r2SCAN+D4 run on V2GeC MAX phase finished: enthalpy of formation = -0.56 eV/atom